DFT results

Ti2ZrSnO8 (space group I-4) by WC -> average electron effective mass 1.11 mₑ
thiospinel Co₃S₄ by DFT (LDA) -> DOS near EF (about ±0.4 eV) 0.671 states/eV per atom
inverse spinel Cd₂SnO₄ (space group #74), neutral Cd vacancy (6-fold site), supercell of 28 atoms by revPBE -> highest spin magnetic moment among all atomic sites 0.265 μB
zinc-blende GaAs (space group F-43m), (110) surface, 14.2 Å film by DFT (LDA) (remark: doubtful: it includes the strain energy of another functional's geometry) -> E_surf 0.79 J m-2 [experimental value: surface energy 0.76 J/m² ((110) face, fracture surface energy)]